DFT results

Task: estimate the DFT (PBEsol) result for InAl<sub>2</sub>Co<sub>6</sub>Hf<sub>3</sub> (Immm).
Answer: energy of mixing ΔE<sub>mix</sub> (reference states: HfCo<sub>2</sub>Al and HfCo<sub>2</sub>In, both in space group Fm-3m) 4.173 meV per atom, Poisson's ratio (Voigt–Reuss–Hill average) 0.284, v<sub>L</sub> (polycrystal) 5.341 km/s, polycrystalline shear wave velocity 2.933 km/s and Debye temperature from elastic wave velocities 406.8 K